Simulation summary

When AuCoO$_{2}$ (P6$_{3}$/mmc) (calculated at 600 K) is calculated with r2SCAN+U, the 100 × F$_{cubic}$/F$_{harmonic}$ at classical thermal displacements is 19, the 100 × τ$_{4ph}$⁻¹/τ$_{total}$⁻¹ for heat-carrying modes is 12 and the tunnelling contribution as a percentage of thermal conductivity is 1.
We ran r²SCAN on Fe$_{4}$Si$_{3}$Ti (P4/mmm) (calculated at 300 K) and found that its frequency at which the normalised accumulated lattice thermal conductivity reaches 50% is 203 1/cm and its frequency at which the normalised accumulated lattice thermal conductivity reaches 90% is 319 1/cm.
We ran r2SCAN+rVV10 on AgBiCa (P6$_{3}$mc) (remark: without LO-TO splitting) and found that its ω$_{max}$(Γ) is 208 1/cm.
When Ru$_{2}$SnZr (Fm$\bar{3}$m) (calculated at 600 K) is calculated with r²SCAN, the 100 × F$_{cubic}$/F$_{harmonic}$ at classical thermal displacements is 15, the 100 × τ$_{4ph}$⁻¹/τ$_{total}$⁻¹ for heat-carrying modes is 19 and the tunnelling contribution as a percentage of thermal conductivity is 2.
When Al$_{6}$Cd$_{4}$MoO$_{16}$ (I$\bar{4}$3m) is calculated with r²SCAN, the frequency of the strongest Raman-active phonon is 964 1/cm, the percent of the area under the Raman spectrum due to the strongest band is 29, the scattering efficiency per unit path length and solid angle of the strongest Raman peak is 54 ×10⁻⁹ per cm per sr, the Raman scattering efficiency integrated over the whole spectrum is 190 ×10⁻⁹ per cm per sr and the Tr(ε$_{∞}$)/3 is 2.98.
We ran r2SCAN + SOC on n-type conduction in Ga$_{2}$SSe$_{2}$ (Cc) and found that its peak τ-scaled power factor σS²/τ at 600 K under the constraint abs(S) ≥ 100 μV K⁻¹ is 5.2 ×10¹⁰ W/(m K² s).
We ran r2SCAN+rVV10 on LaBiSe3 (P21/m) (at 300 K) and found that its a-axis lattice thermal conductivity is 0.89 W/m-K, its lattice thermal conductivity along [010] is 1.8 W/m-K and its lattice thermal conductivity along [001] is 1.2 W/m-K.
We ran HSE06 + SOC on AgBHg$_{2}$S$_{4}$ (Pmn2$_{1}$) and found that its intrinsic Seebeck coefficient at 900 K is -725 uV/K.